Simulation summary

According to SevenNet-0 (machine-learned potential), Co₁₁Pb₃Si₂ (P4/mmm) has a heat of formation of 0.16 eV/atom.
At the r²SCAN level, InSiO₃ (P3̄1m) shows a heat of formation of -2.37 eV/atom.
At the GGA-PBEsol level, Ga₂Al₆P₆BiSb (Cm) shows a heat of formation of -0.31 eV/atom.
According to r²SCAN+SOC, CsRbTlSb (Imm2) (remark: doubtful: it includes the strain energy of another functional's geometry) has a heat of formation of -0.47 eV/atom.
According to r²SCAN, V₅Al (Cmmm) has a heat of formation of -0.13 eV/atom.
At the rev-vdW-DF2 level, ZrSnSSe₃ (Pmn2₁) shows a heat of formation of -0.87 eV/atom.
At the GGA-PBEsol level, KLaZrSnO₆ (I4̄) shows a heat of formation of -2.72 eV/atom.
At the MACE-MPA-0 (machine-learned potential) level, Co₄Ru₂NiPdCu₆ (Amm2) shows a heat of formation of 0.13 eV/atom.